DFT results

When an adlayer of CN on Al/Cu-terminated η2-CuAl(001) (axes b < c < a) (1.23 nm² cell) is calculated with RPBE//rev-vdW-DF2 (remark: not checked against measurements; the surface itself rearranges), the mean formation energy per adsorbate (5.7 per nm², against CH4(g), NH3(g) and H2(g)) is 2.71 eV.